Calculated properties

We ran r2SCAN on an O atom (neighbours Ga at 1.81 Å (which has 4 O), Ga at 1.85 Å (5 O), Ga at 1.96 Å (3 O); 2.5 Å from the defect) at an O vacancy (charge 0; the missing O was bonded to 2 Ga; nearest metals Ga at 1.4 Å, Ga at 1.6 Å, Ga at 2.7 Å, Ga at 3.6 Å and Ga at 3.6 Å) in amorphous Ga₂O₃ (remark: not checked against measurements; a learned potential made the glass; with the core hole its sign may differ) and found that its initial-state contribution to the O 1s binding energy shift from the average over O atoms in the defect-free film is 0.37 eV and its ΔEB(O 1s, initial state) with respect to the same site in the defect-free cell is 0.33 eV. When an O atom (bonded to 3 Ga; 2.58 Å from the defect) at interstitial H (charge -1; as H on metal; nearest metals Ga at 1.8 Å, In at 1.9 Å, Ga at 2.8 Å, Ga at 3.0 Å and Zn at 3.2 Å) in In-Ga-Zn oxide (amorphous, 1:4:1 metal atomic ratio) is calculated with r2SCAN (remark: not checked against measurements; a learned potential made the glass; usually not the lowest form at this charge; without the cell's charged background, about 0.2 eV higher per unit of positive charge; with the core hole its sign may differ), the initial-state contribution to the O 1s binding energy shift from the average over O atoms in the defect-free film is 0.76 eV and the ΔEB(O 1s, initial state) with respect to the same site in the defect-free cell is -0.45 eV.